| compound | symmetry | method | remark | ΔH_mix relative to MnFe₃ (P4/mmm) and MnCo₃ (P4/mmm) [meV per atom] |
|---|---|---|---|---|
| MnFeCo₂ | P4/mmm, #123 | r2SCAN | doubtful: it includes the strain energy of another functional's geometry | -194.4 |